Simulation summary

crystal & system & functional & remark & E$_{TS}$(covered) − E$_{TS}$(clean), both relative to the gas phase [eV] \\
\hline
the reaction Ru(dmpd)2* → Ru(CH3C(CH2)CHC(CH2)CH2)(dmpd)* + H* on Ru(10-15) precovered with 5.9 O per nm² & 1.69 nm² cell, dmpd: 2,4-dimethylpentadienyl & RPBE//rev-vdW-DF2 & the layer rearranges into a higher form than its reference, and a lower one may exist; the search may have missed a lower arrangement of the layer; it binds differently on the clean surface & 2.21 \\